DFT results

Calculations on B20 CoSi (No. 198) (+1% (001) biaxial strain) with GFN1-xTB (tight binding) yield a ΔE vs. the undeformed cell of 2.379 meV per atom and an average in-plane stress (σ<sub>xx</sub> + σ<sub>yy</sub>)/2 (tensile > 0) of 3.245 GPa. With DFT (LDA), we obtain for trigonal Al<sub>3</sub>AsSb<sub>2</sub> (No. 156) (-3% (11-20) biaxial strain) a ΔE vs. the undeformed cell of 19.13 meV per atom and an average in-plane stress (σ<sub>xx</sub> + σ<sub>yy</sub>)/2 (tensile > 0) of -3.941 GPa.